DFT results

In2SnBi2 (C2/m), Cd substituting for In (2-fold site), 1 in 12
functional: BEEF-vdW
remark: doubtful: it includes the strain energy of another functional's geometry
substitution energy E_sub: 0.1 eV